Calculated properties

At the DFT-PBEsol level, the Nb_{Ta} defect in tetragonal barium tantalum oxide Ba3Ta2O7 (I4/mmm) (x_Nb = 12.5%) shows a density of states N(E) averaged over approximately E_F ± 0.4 eV of 0.246 states/eV per atom.
At the DFT-r2SCAN level, orthorhombic nickel tin antimonide Ni8Sn2Sb (Immm) shows a density of states N(E) averaged over approximately E_F ± 0.4 eV of 0.760 states/eV per atom.
According to DFT-PBEsol, monoclinic Cu3SbTe3S (Cm) has a density of states N(E) averaged over approximately E_F ± 0.4 eV of 0.424 states/eV per atom and a mixing energy relative to Cu3SbS4 and Cu3SbTe4 in the I-42m structure of 13.44 meV/atom.
At the r²SCAN+D3(BJ) level, the Vac_{S}^{0} defect (site 2 of 8) in trigonal tungsten molybdenum vanadium sulfide WMo2VS8 (P3m1) (36-atom supercell) shows a density of states N(E) averaged over approximately E_F ± 0.4 eV of 0.137 states/eV per atom, a spin polarization near the Fermi level of -10.50 %, a total magnetic moment per cell of 1.113 Bohr magnetons and a highest spin moment of any atom of 0.317 Bohr magnetons.
According to BEEF-vdW, the Ag_{Au} defect in tetragonal strontium cobalt gold nitride Sr2CoAuN (P4/mmm) (1/6 substitution) has a density of states N(E) averaged over approximately E_F ± 0.4 eV of 0.459 states/eV per atom.
According to DFT-r2SCAN, monoclinic CoNiCu5 intermetallic (C2/c) has a density of states N(E) averaged over approximately E_F ± 0.4 eV of 0.512 states/eV per atom, a spin polarization near the Fermi level of -31.14 % and a highest spin moment of any atom of 1.904 Bohr magnetons.
According to DFT-r2SCAN, LaYAlGa (I-4m2) has a density of states N(E) averaged over approximately E_F ± 0.4 eV of 0.435 states/eV per atom and a mixing energy relative to LaYAl2 and LaYGa2 in the Fm-3m structure of 11.23 meV/atom.
According to r²SCAN+SOC, the W_{In} defect in rock salt indium phosphide (x_W = 25%) has a density of states N(E) averaged over approximately E_F ± 0.4 eV of 0.551 states/eV per atom.
At the DFT-HSE06 level, a neutral O vacancy in GdPd2O4 (I41/a) (28-atom cell) shows a density of states N(E) averaged over approximately E_F ± 0.4 eV of 0.065 states/eV per atom, a spin polarization near the Fermi level of 5.73 %, a total magnetic moment per cell of 28 Bohr magnetons and a highest spin moment of any atom of 6.944 Bohr magnetons.
According to r²SCAN+rVV10, the Fe_{Rh} defect in tetragonal NbRhNi8Al2 intermetallic (P4/mmm) (1/4 substitution) has a density of states N(E) averaged over approximately E_F ± 0.4 eV of 0.580 states/eV per atom, a spin polarization near the Fermi level of -42.96 %, a total magnetic moment per cell of 7.776 Bohr magnetons and a highest spin moment of any atom of 2.104 Bohr magnetons.
At the DFT-HSE06 level, the Rh_{Ga}^{0} defect in tetragonal Sc2Rh4ZnGa intermetallic (P4/mmm) (32-atom supercell) shows a density of states N(E) averaged over approximately E_F ± 0.4 eV of 0.342 states/eV per atom.
According to r²SCAN+SOC, Hf substituting for Ti in Ti2WNi (Fm-3m) (1 in 16) has a density of states N(E) averaged over approximately E_F ± 0.4 eV of 0.637 states/eV per atom.
According to DFT-HSE06, the W_{Mo} defect in tetragonal MgMoIr2 intermetallic (P4/mmm) (1/8 substitution) has a density of states N(E) averaged over approximately E_F ± 0.4 eV of 0.412 states/eV per atom.
According to r²SCAN+SOC, a neutral Ir-on-Pd antisite (4-fold site) in Ca2IrPd3Ga4 (P-4m2) (30-atom cell) has a density of states N(E) averaged over approximately E_F ± 0.4 eV of 0.389 states/eV per atom.
At the DFT-HSE06 level, the Ge_{Al} defect (next to 4 Pt) in tetragonal Pt2CuAl3 intermetallic (P-4m2) (1/12 substitution) shows a density of states N(E) averaged over approximately E_F ± 0.4 eV of 0.324 states/eV per atom.
According to r²SCAN+SOC, the Pd_{Sb}^{0} defect (site 3 of 3) in tetragonal strontium palladium platinum antimonide Sr2PdPt3Sb4 (P-4m2) (30-atom supercell) has a density of states N(E) averaged over approximately E_F ± 0.4 eV of 0.448 states/eV per atom.